According to r²SCAN, zincblende zinc telluride has a hydrostatic piezoelectric coefficient dh of 0.0 pC/N, a maximum shear-mode piezoelectric charge coefficient of 2.9 pC/N and a maximum thickness-shear electromechanical coupling coefficient k² of 0.3 %.